First-principles data

Compound, System, Method, Remark, ¹⁷O quadrupolar coupling constant C_Q [MHz], ηQ
InGaZnO4 in a low-density amorphous state at 5.24 g/cm³, "O atom (bonded to 2 In and 1 Zn; 3.89 Å from the defect) at an O vacancy (charge +2; the missing O was bonded to 1 In, 1 Ga and 1 Zn; nearest metals In at 2.6 Å, Zn at 2.9 Å and Zn at 3.4 Å)", DFT (r2SCAN), such values missed their lab check; a learned potential made the glass; includes a lasting rearrangement of the glass, 4.49, 0.46